Simulation summary

[HISS] Nb₈Co (I4/mmm, No. 139), (100) slab, slab thickness = 4.8 Å (remark: doubtful): work function Φ = 3.7 eV
[optB88-vdW] PtCu2 (I41/amd), (001) surface, 16.7 Å film: work function Φ = 5.3 eV
[HSE] NiO₂, S_O center in a sheet, sublattice concentration 1/24 (remark: doubtful): CBM depth below vacuum = 6.3 eV
[SG4] Pb8S3SeTe4 (R-3m), neutral Se-on-Pb antisite (next to 3 S and 3 Te), 32-atom cell, from the pure elements (remark: doubtful: it includes the strain energy of another functional's geometry): E_form = 1.7 eV
[GGA-PBEsol] BaCuGa₂ (Cmcm, No. 63), (001) slab, slab thickness = 10.6 Å: surface energy = 0.9 J/m2
[r²SCAN] Nb₂O₃ (R3̄, No. 148), (0001) slab, slab thickness = 9.6 Å: surface energy = 1.8 J/m2
[DFT-LDA] URuSi (Pnma, No. 62), Lu_U center, sublattice concentration 1/8 (remark: doubtful: it includes the strain energy of another functional's geometry): ΔE_sub = -0.7 eV
[AM05] CaNiIn₂ (Cmcm, No. 63), (001) slab, slab thickness = 11.3 Å: calculated VBM–CBM gap = 0.0 eV
[HSE] ordered MoS₁.₂₅Se₀.₅Te₀.₂₅, Cl_Se center (site 2 of 2) in a sheet, sublattice concentration 1/8: cell parameter a = 3.230 Å, unit cell dimension b = 11.14 Å, geometric thickness (center to center of the outermost atoms) = 3.637 Å, average distance from the impurity site to the 3 nearest atoms = 2.580 Å, per-atom area change ΔA/A_0 = 0.113 %
[HSE] PtSe₂, Al_Pt center in a sheet, sublattice concentration 1/12: work function Φ = 6.1 eV
[optB88-vdW] YPSe (Cm), C substituting for P (site 1 of 2), 1 in 10: calculated gap between the highest occupied and lowest unoccupied levels = 0.000 eV
[r²SCAN+rVV10] InGa2Te3 (Cm), sheet, 1 layer: electron effective mass = 0.34 m₀
[r²SCAN] CaTlSbCl₆ (P312, No. 149), (112̄0) slab, slab thickness = 7.0 Å: valence band maximum below the vacuum level = 7.1 eV
[BEEF-vdW] GaVO4 (Cmcm), Ge substituting for Ga, 1 in 6 (remark: doubtful: it includes the strain energy of another functional's geometry): ΔE_sub = 1.9 eV
[HSE] Mn₃Cu₄Ge₂ (P6̄2m, No. 189): mean density of states in a window of roughly ±0.2 eV centred on E_F = 0.284 states/eV per atom, near-E_F spin polarization = -14.99 %, max. atomic spin moment m_s = 4.058 μB
[r²SCAN+SOC] Li3TaO4 (P2/c), neutral Li vacancy (site 4 of 6), 48-atom cell: net spin magnetisation per cell = 1 μB, max. atomic spin moment m_s = 0.347 μB, maximum absolute m_orb over all atomic sites = 0.003 μB
[r²SCAN] ordered Sn₀.₃₇₅Si₀.₁₂₅Ge₀.₅ (Pmm2, No. 25), In_Sn center (next to 2 Ge and 2 Sn), sublattice concentration 1/12: ΔE_sub = 0.0 eV
[PET-OMat-S (machine-learned potential)] Ti5MoC6 (C2/m), (010) surface, 4.6 Å film: surface energy = 3.3 J/m2
[HSE] D0c Pt₃Al, Pb_Pt center (site 1 of 2), sublattice concentration 1/24: mean density of states in a window of roughly ±0.4 eV centred on E_F = 0.330 states/eV per atom
[HSE06+D3] PtSe₂Br₂ (C2/m, No. 12), ultrathin sheet, 1 monolayer: CBM depth below vacuum = 5.1 eV
[DFT-LDA] Ba₂TiMnSe₆, thin (101̄0)-oriented layer, with a thickness of about 12 Å (remark: not the ground state; doubtful): work function Φ = 4.3 eV
[TASK] SrS2O6 (R3) (remark: doubtful): direction-averaged hole mass m_h (harmonic mean) = 2.839 m₀
[DFT-LDA] AgAsO₃ (C2/m, No. 12), (110) slab, slab thickness = 16.3 Å: CBM depth below vacuum = 6.2 eV
[r²SCAN+rVV10] AuCoS₂ (P6₃/mmc, No. 194), (112̄0) slab, slab thickness = 6.6 Å: calculated E_g^dir = 0.434 eV
[GGA-PBEsol] MgYPt₂ (P4/mmm, No. 123), (110) slab, slab thickness = 7.3 Å: surface energy = 1.2 J/m2
[HSE] La₂Rh₂Pd (P4/mbm, No. 127), (100) slab, slab thickness = 7.4 Å: calculated VBM–CBM gap = 0.0 eV
[GGA-PBEsol] Sr₂Si (Pnma, No. 62), (110) slab, slab thickness = 8.6 Å: CBM depth below vacuum = 2.5 eV
[PET-OMat-S (machine-learned potential)] Mg3Y3PdCuAl (P3), neutral Pd-on-Y antisite, 27-atom cell, from the pure elements: E_form = 0.4 eV
[DD-r²SCANH] Ga₃Al₂NP₄ (Cm, No. 8): calculated largest energy gap near the Fermi level = 1.874 eV, calculated gap between the highest occupied and lowest unoccupied levels = 1.874 eV
[HSE] TaNbNi2 (Imma): mean atomic volume = 14 Å³/atom
[GGA-PBEsol] Zn₆S₅Se (P31m, No. 157), (101̄0) slab, slab thickness = 5.7 Å: CBM depth below vacuum = 3.4 eV
[r²SCAN] Ni4ZnO5 (C2/m) (remark: not the ground state): magnetization M = 0.8 Bohr magnetons per atom